crystal, space group, case, functional, volume [Å³/atom]
ordered Mg0.5Zn0.5O, No. 12, -1% uniaxial strain along [010], rigid-ion Morse (force field), 9.2
CuPt-ordered GaAs0.5Sb0.5, -, +1.5% biaxial strain in the (0001) plane, r2SCAN, 26.4
CsHO, No. 36, -, MACE-MPA-0 (machine-learned potential), 20.3
YAlGa, No. 187, -, r2SCAN+D3(BJ)-ATM, 20.2